DFT results

Formula	Space group	Method	Mean bond length at the Ca site for 10-fold coordination [Å]	Mean bond length at the Mg site for 10-fold coordination [Å]
Ba2CaMgN8	C2	r2SCAN meta-GGA	2.663	2.729